Simulation summary

GeO8Si2Sn in P1, ε_biax = +2.4% in the (001) plane, all other strains zero
functional: HSE06@PBE
computed direct band gap: 5.061 eV

cubic O3Sc2 in Ia-3, applied [001]–[110] shear of +1.12%
functional: GGA-PBE
computed direct band gap: 3.865 eV
lab value: unstrained O3Sc2 (Ia-3): band gap 6.0 eV (approximate)

ordered Ge0.5Sn0.5Se2, isolated sheet
functional: PW91
computed direct band gap: 0.400 eV

LiNbO3 in P4mm
functional: GGA-PBE
remark: doubtful: the cells may differ in a second way, such as a distortion that only some of them made, so their differences needn't come from the stated change
computed direct band gap: 2.656 eV
lab value: LiNbO3 (R3c): smallest direct gap 3.8 eV (single crystal, optical absorption)